TiSn2O4 (P42/mbc) / DD-r2SCANH with spin-orbit coupling / difference between the lowest direct and fundamental band gaps (E_dir − Eg) in DD-r2SCANH: 0.03 eV
AgBi3 (Imm2) / r2SCAN+rVV10 / calculated density: 10.61 g/cm^3 / signed distance to the hull of all other phases (positive above): 164 meV per atom / crystal binding energy relative to isolated atoms: 2.54 eV per atom / DOS(EF): 0.43 per eV per atom
Ag2CuAsTe4 (I-42m, No. 121) / r2SCAN+rVV10 / shear modulus of elasticity: 11 GPa / modulus of elasticity in tension: 30 GPa
Cu2GeTeS2 (Imm2, No. 44) / HSE06 hybrid DFT / computed Eg (direct): 1.27 eV / computed fundamental gap including spin–orbit effects: 1.07 eV / calculated density: 5.10 g/cm^3 / signed distance to the hull of all other phases (positive above): 7 meV per atom
monoclinic gadolinium molybdate / r2SCAN meta-GGA / formation energy per atom: -2.70 eV per atom
Ba3Ti3O6(BO3)2 (P31m, No. 157) / r2SCAN meta-GGA / shear modulus of elasticity: 48 GPa / modulus of elasticity in tension: 128 GPa
La5Sb4Te (103) (Immm, No. 71) / r2SCAN+rVV10 / specific surface energy: 0.86 J/m^2
Cs3Ta(O2)4 (I-42m), (310) surface / r2SCAN meta-GGA / specific surface energy: 0.32 J/m^2
wurtzite cadmium sulfide (P6_3mc, No. 186) / r2SCAN+rVV10 / phonon thermal conductivity κph in the direction where it is highest, from the Boltzmann equation with r2SCAN at 300 K: 11.28 W/(m·K)
chalcopyrite BeSiSb2 (I-42d) / HSEsol / high-frequency dielectric constant: 11.48 / lowest optical phonon frequency at Γ: 84 1/cm / max. Gamma-point phonon frequency (incl. LO/TO splitting): 523 1/cm
Y4PdZn (F-43m, No. 216) / r2SCAN meta-GGA / shear modulus of elasticity: 26 GPa / modulus of elasticity in tension: 69 GPa
ZnSiAsP (Cc, No. 9), temperature: 300 / r2SCAN meta-GGA / phonon thermal conductivity κph in the direction where it is highest, from the Boltzmann equation with r2SCAN at 300 K: 24.22 W/(m·K) / isotopically pure average lattice thermal conductivity at 300 K (r2SCAN, BTE): 23.05 W/(m·K) / r2SCAN BTE 4ph share of heat-carrying phonon scattering at T = 300 K: 6.1 % / phonon mean free path at 50% cumulative lattice thermal conductivity at 300 K (BTE, r2SCAN): 393.8 nm / phononic thermal conductivity κph parallel to the crystallographic a axis at 300 K from the BTE at the r2SCAN level: 22.60 W/(m·K) / component of the lattice thermal conductivity tensor along b at 300 K (DFT-r2SCAN, BTE): 20.96 W/(m·K)
Zr2Co6C (Fm-3m, No. 225) / r2SCAN, with independent particles / imaginary refractive index k of the film at 193 nm: 2.39 / n (film, λ = 193 nm): 1.34
CaPd4Te2 (P4_2/mnm, No. 136) / r2SCAN meta-GGA / B0: 103 GPa
CuAlTeSe (Cc, No. 9) / derived from AMSET without the carriers' screening of phonons (r2SCAN's bands fitted to HSE06's, with spin-orbit coupling), and from the phonons' Boltzmann equation (r2SCAN) / p-type zT_max at 600 K with κ_lat extrapolated from 300 K: 0.241
W3NiB3 (Cmcm, No. 63) / r2SCAN meta-GGA / magnetic moment per atom: 0.00 μ_B/atom